First-principles data

DFT-r2SCAN run on bcc tungsten, Ti substitutional, 1 in every 32 substituted finished: substitutional energy = -0.76 eV
vdW-DF-C09 run on tetragonal MoWO6 in P4mm, vanadium substitutional on W, 1 in every 4 substituted (remark: doubtful: it includes the strain energy of another functional's geometry) finished: substitutional energy = 1.23 eV
DFT-r2SCAN run on monoclinic SnGeS3Se in C2/m, Br substitutional on S (next to 1 Ge and 2 Sn), 1 in every 12 substituted finished: substitutional energy = -0.47 eV
DFT-PBE run on orthorhombic iron(III) niobate (FeNbO4) in Cmmm, N substitutional on O (next to 2 Fe and 1 Nb), in-plane biaxial strain of +2%, (001)-oriented ({001} in the tetragonal setting), 1 of 16 sites doped (remark: not the ground state; doubtful: it includes the strain energy of another functional's geometry) finished: substitutional energy = 3.63 eV
PET-OMAD-S (machine-learned potential) run on Zr5C2N3 in R-3m, S substituting for C, 1 in 8 finished: substitutional energy = 0.02 eV
DFT-PBE run on rhombohedral Zr2BC in R-3m, Hf substitutional on Zr, 1 in every 14 substituted finished: substitutional energy = -0.03 eV
DFT-PBE run on rhombohedral AlGaSb2 in R3m, Cd substitutional on Ga, 1 in every 7 substituted finished: substitutional energy = 0.67 eV
PET-OMAD-S (machine-learned potential) run on SnGe7 in R3m, Ga substituting for Ge (site 6 of 7), 1 in 28 finished: substitutional energy = -0.07 eV
PET-OMat-S (machine-learned potential) run on trigonal In3P2Sb in P3m1, Sn substitutional on Sb, 1 in every 4 substituted finished: substitutional energy = 0.50 eV
DFT (LDA) run on WSiC2 in P3m1, B substituting for Si (site 2 of 2), 1 in 8 (remark: doubtful: it includes the strain energy of another functional's geometry) finished: substitutional energy = 1.76 eV
r2SCAN+rVV10 run on tetragonal FeLiP in P4/nmm, Pt substitutional on Fe, 1 in every 8 substituted (remark: doubtful: it includes the strain energy of another functional's geometry) finished: substitutional energy = -0.58 eV
DFT-PBE run on trigonal Sn3SeTe2 in P-3m1, Sb substitutional on Se, -0.75% biaxial strain in the (0001) plane (cubic {111}), 1 in 4 substituted finished: substitutional energy = 0.99 eV
PET-OMat-S (machine-learned potential) run on orthorhombic SnZnCdO4 in Pmma, Ga substitutional on Sn, 1 in every 4 substituted finished: substitutional energy = 1.25 eV
DFT-r2SCAN run on trigonal CdMgPI in P3m1, S substitutional on P, at a (0001) biaxial strain of -1% (ordered structure's axes), site fraction 1/9 (remark: doubtful) finished: substitutional energy = -0.34 eV
DFT-PBE run on LiNbO3-type lithium tantalate, Zn substitutional on Li, 1 in every 8 substituted finished: substitutional energy = 3.36 eV
SevenNet-l3i5 (machine-learned potential) run on VSi3C4 in P3m1, B substituting for C (site 4 of 4), 1 in 16 finished: substitutional energy = 1.36 eV